First-principles data

Formula, System, Theory, Remark, Result
freestanding (112)-oriented tetragonal Hf0.5Zr0.5O2 (P42/nmc) thin film with a thickness of 8 cation layers, "1 O replaced (2 Cl for each) per 37 Å² surface cell per side, layer-by-layer Hf/Zr ordering, indices of the 3.6 × 3.6 × 5.2 Å bulk cell", PBEsol on r2SCAN+rVV10 geometries, "not checked against measurements; it may have no barrier to the lower form; rough, as the bare film leaves this phase; only metastable", "ΔE per O → 2 Cl exchange vs. the bare slab (HCl in, H2O out, negative if favorable) -2.083 eV"
a free-standing (100) film of 6 cation layers cut from polar orthorhombic (Pca21) ZrO2, "polar axis c, with 1 × (3 O replaced by 2 N) on each face per 26 Å² cell", LDA on r2SCAN+rVV10 geometries, not checked against measurements; the bare film is only metastable, "oxygen-to-nitrogen exchange reaction energy of the bare film with NH3, evolving H2O, per 3 O replaced by 2 N (negative when favoured) 5.120 eV"
vacuum-separated HfO2 (011) slab containing 4 cation planes and constructed from the non-centrosymmetric orthorhombic structure (space group Pca2_1), "1×2 slab, polar c axis, 1 extra O²⁻ on the as-cut positive face and as many missing from the as-cut negative face per 74 Å² cell", r2SCAN+rVV10, "not checked against measurements; the film left that phase as it relaxed, and what it became depends on the search; the bare film is only metastable", energy change relative to the bare film per pair of surface charges added (negative = favorable) -2.632 eV